[r²SCAN] bixbyite indium oxide (Ia-3), vanadium at the indium position, charge +2, on the In site with 6 O at 2.13 to 2.23 Å, atom: In with 6 O at 2.10 to 2.33 Å, 3.8 Å from the defect: ground-state Bader charge of In = 1.93 e, defect-induced change in the Bader charge on indium = 0.00 e